Calculated properties

| Formula | Symmetry | Method | Volume dependence of the magnetic moment, ∂ln m/∂ln V | Bulk modulus under hydrostatic loading [GPa] |
|---|---|---|---|---|
| PdCuLa2O6 | R-3 | r²SCAN | 0.28 | 174 |
| Fe7Si | I4/mmm | r²SCAN | 0.67 | 179 |
| V5Te4 | C2/m | r²SCAN | 0.79 | 50.4 |
| FeCu4La4BaO13 | P4/m | r2SCAN+U | 0.17 | 143 |
| Fe5Te4 | C2/m | r²SCAN | 0.34 | 50.9 |
| ZnNiCrO4 | Imma | r2SCAN+U | 0.32 | 192 |
| AlPdTi2 | P4/mmm | r²SCAN | 0.81 | 138 |
| CrBaN3 | Cmcm | r²SCAN | 1.76 | 91.9 |
| Ba3ScHf2O9 | P-3m1 | r²SCAN | 0.39 | 152 |
| ordered BaIrGe0.5Si0.5 | P4mm | r2SCAN+rVV10 | -2.40 | 25.1 |
| ZrY5 | Cm | r²SCAN | 1.17 | 46.0 |
| BaScO3 | Pm-3m | r²SCAN | 0.28 | 126 |
| Zr2VTe4 | C2/m | r2SCAN+rVV10 | 1.57 | 57.3 |
| InYCa2 | P4mm | r²SCAN | -0.27 | 28.9 |
| CoPt9Zn2 | P4/mmm | r²SCAN | 0.33 | 240 |
| Ba5GaAl5 | P-6m2 | r²SCAN | 1.55 | 28.7 |
| Ni2Co3 | R-3m | r²SCAN | 0.43 | 220 |
| Mn2As3 | C2/m | r²SCAN | 0.81 | 59.9 |
| AlSc8C4 | I4/m | r²SCAN | 3.31 | 90.8 |
| CsCl-type BiTh | - | r2SCAN+rVV10 | 3.13 | 75.3 |
| SrNi3Au2 | P6/mmm | r²SCAN | 2.27 | 109 |
| Ga2FeTa6 | P-62m | r²SCAN | 13.8 | 203 |
| Ga4Cu4Ti3 | Immm | r²SCAN | 3.37 | 132 |
| GaNiCoTa | F-43m | r²SCAN | 1.21 | 204 |